monoclinic rubidium dihydrogen phosphite [#14], F_O center, reduced coordinates (0.45, 0.51, 0.85), position 4e by r2SCAN with HSE06 band edges (remark: further charges may be stable) -> transition level above valence band (+1/-1) 4.84 eV, transition level below conduction band (+1/-1) 3.26 eV
high-temperature barium metasilicate, N_O center, crystallographic site 4a located at 0.18, 0.28, 0.54 by r2SCAN with HSE06 band edges -> zero phonon line (electron capture at charge 0) 4.02 eV, relaxation energy (electron capture at charge 0) 1.21 eV, mean phonon energy (electron capture at charge 0) 77 meV, lower bound on the Huang Rhys factor (electron capture at charge 0) 15.7, classical barrier to nonradiative capture (electron capture at charge 0) 1.64 eV, emission peak if radiative (electron capture at charge 0) 2.82 eV